Computed values

Within HSE06, TaNbAu in P4/nmm (in the unit cell of TaNbPd) is found to have a DOS near EF (about ±0.2 eV) of 0.520 states/eV per atom. stannite Cu2HgGeS4 in I-42m was studied in LDA (remark: doubtful: it includes the strain energy of another functional's geometry), where its enthalpy of formation equals -0.4 eV per atom. Within PBEsol+D3(BJ), Cu2Al3 in P-3m1 is found to have an enthalpy of formation of -0.1 eV per atom. Within MGGAC, NiWF6 in R-3 is found to have a highest spin magnetic moment among all atomic sites of 1.761 Bohr magnetons. Li2IrSb in F-43m was studied in SevenNet-0 (machine-learned potential), where its average volume per atom equals 15 Å^3/atom. NbMo3CN in Imm2 was studied in HSE06, where its DOS near EF (about ±0.2 eV) equals 0.298 states/eV per atom. Within r²SCAN, Sr2NiAuN in P4/mmm is found to have an average volume per atom of 21 Å^3/atom. ZrGe2 in Fddd was studied in PBEsol, where its DOS near EF (about ±0.2 eV) equals 0.326 states/eV per atom.